Computed values

When ClF3 adsorbed on bare rutile SnO2(110) (coverage 0.78 per nm², intact) is calculated with r2SCAN+rVV10 (remark: at best metastable, as a reacted form is lower in r2SCAN+rVV10), the net Bader charge on the adsorbate is 0.01 e and the vacuum level shift on adsorption is -0.73 eV.
When an O atom (bonded to 1 In and 2 Ga at 1.81 to 2.14 Å) in low-density a-InGaZnO4 (ρ = 5.24 g/cm³) (pristine structure from quench run 2) is calculated with r2SCAN with semicore states (remark: such values missed their lab check; a learned potential made the glass), the quadrupole coupling C_Q of ¹⁷O is 5.19 MHz.
We ran HSE06 on r2SCAN+rVV10 geometries on Sc-doped polar orthorhombic ZrO2 (Pca2₁) with Sc on 6.25% of cation sites and charge-compensating vacancies on 1.56% of O sites (-3% biaxial strain relative to the polar phase's (111) plane, lowest-energy orientation for this phase, one Zr30Sc2O63 SQS cell) (remark: not checked against measurements) and found that its calculated band gap (counting any defect levels) is 4.9 eV.
We ran GGA-PBEsol on AuAl (No. 11) (remark: not checked against measurements) and found that its ballistic conductance per area (across the (111) plane) is 0.541 ×10¹⁵ S/m² and its ballistic conductance per area (mean over all planes) is 0.551 ×10¹⁵ S/m².